First-principles data

1. clean (110) surface of molybdenum, C atom (in C3H9Si; bonded to 3 H and Si) of reacted SiMe3Cl (split into C3H9Si (on Mo) and Cl (on Mo)), at a coverage of 0.89/nm²: PBEsol ΔSCF on r2SCAN+rVV10 geometries (remark: not checked against measurements; other products may be lower) core-level C 1s binding-energy shift (relative to C bonded to 3 H and Si in gaseous SiMe3Cl, after adding the adsorbate-free surface's work function) -1.61 eV
2. α-cristobalite SiO2(101) surface with 4.9 single silanol groups per nm², C atom (bonded to 2 H, N and C) of intact adsorbed AlH3(NEtMe2), at a coverage of 0.61/nm²: HSE06 ΔSCF on r2SCAN+rVV10 geometries (remark: not checked against measurements) core-level C 1s binding-energy shift (relative to C bonded to 2 H, N and C in gaseous AlH3(NEtMe2)) -0.42 eV
3. clean (0001) surface of ruthenium, C atom (in CH3; bonded to 3 H, and to 3 Ru of the surface) of reacted Pt(MeCp)Me3 (split into C2H6Pt (on Ru), C6H7 (on Ru) and CH3 (on Ru)), at a coverage of 0.99/nm²: r2SCAN ΔSCF on r2SCAN+rVV10 geometries (remark: not checked against measurements; other products may be lower) core-level C 1s binding-energy shift (relative to C bonded to 3 H and Pt in gaseous Pt(MeCp)Me3, after adding the adsorbate-free surface's work function) -0.06 eV, initial-state part of the C 1s shift (relative to C bonded to 3 H and Pt in gaseous Pt(MeCp)Me3, after adding the adsorbate-free surface's work function) 2.41 eV, final-state (screening) part of the C 1s shift (relative to C bonded to 3 H and Pt in gaseous Pt(MeCp)Me3, after adding the adsorbate-free surface's work function) -2.47 eV
4. clean (110) surface of tungsten, C atom (in C8H13Pt; bonded to H, 2 C and Pt) of reacted Pt(MeCp)Me3 (split into C8H13Pt (on W) and CH3 (on W)), at a coverage of 0.88/nm²: r2SCAN ΔSCF on r2SCAN+rVV10 geometries (remark: not checked against measurements; other products may be lower) core-level C 1s binding-energy shift (relative to C bonded to H, 2 C and Pt in gaseous Pt(MeCp)Me3, 1.42, 1.43 and 2.33 Å from its heavy neighbours, after adding the adsorbate-free surface's work function) -0.72 eV, initial-state part of the C 1s shift (relative to C bonded to H, 2 C and Pt in gaseous Pt(MeCp)Me3, 1.42, 1.43 and 2.33 Å from its heavy neighbours, after adding the adsorbate-free surface's work function) 1.44 eV, final-state (screening) part of the C 1s shift (relative to C bonded to H, 2 C and Pt in gaseous Pt(MeCp)Me3, 1.42, 1.43 and 2.33 Å from its heavy neighbours, after adding the adsorbate-free surface's work function) -2.16 eV
5. Si3N4(0001) (β phase, NH2: 6.0 nm⁻², NH: 6.0 nm⁻²), C atom (in C7H13HfN2; bonded to 3 H and N; one of 2 alike) of the adsorbed product of the step N-Hf(C5H5)(NMe2)2* + NH3 → N-Hf(C5H5)(NH2)(NMe2)* + HNMe2 (earlier: HfCp(NMe2)3 binds at N-H and loses NMe2 as HNMe2), at a coverage of 0.67/nm²: PBEsol ΔSCF on r2SCAN+rVV10 geometries (remark: not checked against measurements; the product may have lower forms) core-level C 1s binding-energy shift (relative to C bonded to 3 H and N in gaseous HfCp(NMe2)3) -1.07 eV
6. bare α-Al2O3(0001), C atom (bonded to 2 F and C, and to O of the surface) of intact adsorbed hexafluorobutadiene, coverage 0.73 per nm²: r2SCAN ΔSCF on r2SCAN+rVV10 geometries (remark: not checked against measurements) core-level C 1s binding-energy shift (relative to C bonded to 2 F and C in gaseous C4F6) 0.62 eV, initial-state part of the C 1s shift (relative to C bonded to 2 F and C in gaseous C4F6) 1.21 eV, final-state (screening) part of the C 1s shift (relative to C bonded to 2 F and C in gaseous C4F6) -0.59 eV
7. bare, unpassivated (110) RuAl, C atom (in C4H9S; bonded to 2 H, C and S) of reacted BuSH (split into C4H9S (on Ru) and H (on Ru)), at a coverage of 1.00/nm²: r2SCAN ΔSCF on r2SCAN+rVV10 geometries (remark: not checked against measurements; other products may be lower) core-level C 1s binding-energy shift (relative to C bonded to 2 H, C and S in gaseous BuSH, after adding the adsorbate-free surface's work function) -2.05 eV, initial-state part of the C 1s shift (relative to C bonded to 2 H, C and S in gaseous BuSH, after adding the adsorbate-free surface's work function) 0.76 eV, final-state (screening) part of the C 1s shift (relative to C bonded to 2 H, C and S in gaseous BuSH, after adding the adsorbate-free surface's work function) -2.81 eV
8. 4H-SiC in P63mc, #186, B atom occupying a C lattice site paired with the Si vacancy, 4H polytype, charge -3, on the Si site with 4 C at 1.88 to 1.89 Å and the C site with 4 Si at 1.88 to 1.90 Å, atom: C with 3 Si at 1.78 to 1.80 Å, 2.0 Å from the defect: PBEsol ΔSCF on r2SCAN geometries (remark: such values missed their lab check) core-level C 1s binding-energy shift (relative to the same site in the perfect crystal) -2.73 eV, core-level C 1s binding-energy shift (relative to the mean over C's sites in the perfect crystal) -2.75 eV
9. hydroxylated monoclinic ZrO2(-111), with 4.5 bridging OH per nm², C atom (in C6H18N3O3Zr; bonded to 2 H, N and O) of the adsorbed product of the step O-Zr(NMe2)3* + O3 → O-Zr(NMe2)2(NMeCH2-OOOH)* (earlier: Zr(NMe2)4 binds at O-H and loses NMe2 as HNMe2), coverage 0.75 per nm²: r2SCAN ΔSCF on r2SCAN+rVV10 geometries (remark: not checked against measurements; the product may have lower forms) core-level C 1s binding-energy shift (relative to C bonded to 3 H and N in gaseous Zr(NMe2)4) 0.80 eV, initial-state part of the C 1s shift (relative to C bonded to 3 H and N in gaseous Zr(NMe2)4) 2.05 eV, final-state (screening) part of the C 1s shift (relative to C bonded to 3 H and N in gaseous Zr(NMe2)4) -1.25 eV
10. bare Ir(111), C atom (in CH3Cl2Si; bonded to 3 H and Si) of reacted SiMeCl3 (split into CH3Cl2Si (on Ir) and Cl (on Ir)), coverage 0.98 per nm²: RPBE ΔSCF on r2SCAN+rVV10 geometries (remark: not checked against measurements; other products may be lower) core-level C 1s binding-energy shift (relative to C bonded to 3 H and Si in gaseous SiMeCl3, after adding the adsorbate-free surface's work function) -1.84 eV
11. SiO2/4H-SiC (polar faces, model 3), C atom (bonded to 3 Si at 1.78 to 1.79 Å; 3.1 Å from the defect's centre; 0.8 Å into the 4H-SiC from the interface at the C face (000-1) of 4H-SiC) at a C dangling bond (backed by three Si) with added F (charge -2; 0.1 Å into the 4H-SiC from the interface at the C face (000-1) of 4H-SiC) in a stack: r2SCAN ΔSCF on HSE06 geometries (remark: atoms' shifts narrowly missed their lab check; one small model of the interface) core-level C 1s binding-energy shift (relative to the same atom without the defect) -4.20 eV
12. bare Cu(111), C atom (bonded to 3 H and I) of intact adsorbed CH3I, coverage 1.14 per nm²: RPBE ΔSCF on r2SCAN+rVV10 geometries (remark: not checked against measurements) core-level C 1s binding-energy shift (relative to C bonded to 3 H and I in gaseous CH3I, after adding the adsorbate-free surface's work function) -2.67 eV
13. clean β-Ga2O3(010) slab, C atom (in C5HF6O2; bonded to O and 2 C) of reacted hexafluoroacetylacetone (enol) (split into C5HF6O2 (on Ga and O) and H (on O)), at a coverage of 0.73/nm²: HSE06 ΔSCF on r2SCAN+rVV10 geometries (remark: not checked against measurements; the surface is metastable, as it has a lower form; other products may be lower; less sure, as electrons probably drifted into a level that the hole pulls down) core-level C 1s binding-energy shift (relative to C bonded to O and 2 C in gaseous Hhfac, 1.31, 1.36 and 1.52 Å from its heavy neighbours) -0.68 eV
14. TaN(100) (cubic, clean, distorted), C atom (bonded to 3 H and C; one of 2 alike) of intact adsorbed acetylacetone (enol), at a coverage of 0.65/nm²: PBEsol ΔSCF on r2SCAN+rVV10 geometries (remark: not checked against measurements; the thin slab distorts; the surface is metastable, as it has a lower form; the slab is probably too thin, so it may be 0.4 eV off; at best metastable, as a reacted form is lower) core-level C 1s binding-energy shift (relative to C bonded to 3 H and C in gaseous Hacac, 1.49 Å from its heavy neighbour, after adding the adsorbate-free surface's work function) -2.50 eV
15. clean Si-Co-Si trilayer-terminated CoSi2(111), C atom (in C8H21N2Si; bonded to 3 C and N; C-C 1.52 to 1.53 Å, C-N 1.52 Å) of reacted SiH2(NHtBu)2 (split into C8H21N2Si (on Co and Si) and H (on Co and Si)), at a coverage of 0.91/nm²: RPBE ΔSCF on r2SCAN+rVV10 geometries (remark: not checked against measurements; other products may be lower) core-level C 1s binding-energy shift (relative to C bonded to N and 3 C in gaseous SiH2(NHtBu)2, after adding the adsorbate-free surface's work function) -0.16 eV
16. clean (010)-oriented NiSi surface (Pnma convention, b shorter than a and c), C atom (in C5CrO5; bonded to O and Cr; one of 4 alike) of reacted Cr(CO)6 (split into C5CrO5 (on Ni and Si) and CO (on Ni)), at a coverage of 0.89/nm²: PBEsol ΔSCF on r2SCAN+rVV10 geometries (remark: not checked against measurements; the thin slab distorts; the surface is metastable, as it has a lower form; other products may be lower) core-level C 1s binding-energy shift (relative to C bonded to O and Cr in gaseous Cr(CO)6, after adding the adsorbate-free surface's work function) -2.54 eV
17. monoclinic HfO2(-111) hydroxylated to 2.3 bridged and 2.3 terminal OH groups/nm², C atom (in C3H9HfNO; bonded to 3 H and C) of the adsorbed product of the step (O)2Hf(NEtMe)2* + H2O → (O)2Hf(NEtMe)(OH)* + HNEtMe (earlier: Hf(NEtMe)4 binds at O-H and loses NEtMe as HNEtMe, then the grafted group loses NEtMe as HNEtMe to another O-H), at a coverage of 0.76/nm²: r2SCAN ΔSCF on r2SCAN+rVV10 geometries (remark: not checked against measurements; the product may have lower forms) core-level C 1s binding-energy shift (relative to C bonded to 3 H and C in gaseous Hf(NEtMe)4) 0.05 eV, initial-state part of the C 1s shift (relative to C bonded to 3 H and C in gaseous Hf(NEtMe)4) 0.92 eV, final-state (screening) part of the C 1s shift (relative to C bonded to 3 H and C in gaseous Hf(NEtMe)4) -0.87 eV
18. diamond (C), substitutional Si atom paired with a native C interstitial, charge -2, atom: C with 3 C at 1.33 to 1.39 Å, part of the defect: HSE06 ΔSCF on r2SCAN geometries (remark: such values missed their lab check) core-level C 1s binding-energy shift (relative to the perfect crystal) -7.60 eV
19. a-InGaZnO4 (6.9 OH/nm²), C atom (in C11H24N3Zr; bonded to H, 2 C and Zr; one of 5 alike) of reacted ZrCp(NMe2)3 (turned into C11H24N3Zr (with H from the slab, on Ga and O)), at a coverage of 0.86/nm²: HSE06 ΔSCF on r2SCAN+rVV10 geometries (remark: not checked against measurements; one small patch, and a learned potential made the glass; the surface is metastable, as it has a lower form; other products may be lower) core-level C 1s binding-energy shift (relative to C bonded to H, 2 C and Zr in gaseous ZrCp(NMe2)3) 0.03 eV
20. bare, unpassivated (10-10) AlN, C atom (in C4H12NSi; bonded to 3 H and Si; one of 2 alike) of reacted SiMe3(NMe2) (split into C4H12NSi (on Al and N) and CH3 (on Al)), at a coverage of 1.08/nm²: PBEsol ΔSCF on r2SCAN+rVV10 geometries (remark: not checked against measurements; other products may be lower) core-level C 1s binding-energy shift (relative to C bonded to 3 H and Si in gaseous SiMe3(NMe2)) -0.47 eV
21. bare NiAl(110), C atom (bonded to 2 H, C and Ga; C-C 1.52 Å, C-Ga 2.10 Å; one of 2 alike) of intact adsorbed GaEt3, coverage 1.08 per nm²: PBEsol ΔSCF on r2SCAN+rVV10 geometries (remark: not checked against measurements; at best metastable, as a reacted form is lower) core-level C 1s binding-energy shift (relative to C bonded to 2 H, C and Ga in gaseous GaEt3, after adding the adsorbate-free surface's work function) -1.34 eV